Relaxed structures from a DFT study of the gas-phase insertion AlH(CH3)2 + GeH2 → Al(GeH3)(CH3)2

They can include metastable forms and fragments. Learned potentials proposed many of the starting structures.

A free molecule (1 Al, 2 C, 1 Ge and 9 H atoms, singlet), relaxed in ωB97X-D3(BJ):
13
pbc="F F F"
Al -0.15 -0.075 0.15
C -1.434 -1.448 -0.373
H -2.331 -0.967 -0.806
H -1.783 -2.043 0.488
H -1.044 -2.14 -1.138
C -0.238 0.809 1.888
H -0.095 1.899 1.802
H -1.183 0.625 2.424
H 0.582 0.444 2.534
Ge 1.609 0.598 -1.442
H 1.047 1.516 -2.551
H 2.771 1.382 -0.796
H 2.248 -0.599 -2.18

The reactants' complex (1 Al, 2 C, 1 Ge and 9 H atoms, singlet), relaxed in ωB97X-D3(BJ):
13
pbc="F F F"
Al 0.143 -0.53 -0.603
C 1.932 0.203 -0.36
H 2.153 0.419 0.698
H 2.065 1.141 -0.927
H 2.703 -0.498 -0.722
C -1.13 0.843 0.47
H -0.503 1.486 1.102
H -1.004 1.199 -0.582
H -2.187 1.097 0.643
H -0.454 -0.945 -2.007
Ge -1.413 -1.077 1.43
H -0.032 -1.739 0.658
H -2.273 -1.599 0.2
